DFT results

With r2SCAN+D4, we obtain for AsO2Cl3 (Pc) a calculated least direct gap of 2.98 eV.